Simulation summary

Al$_2$CuTi$_3$ (space group P2/m, monoclinic), (001) surface, 13.6 Å thick layer by LDA (remark: doubtful: it includes the strain energy of another functional's geometry) -> surface energy 2.0 J/m2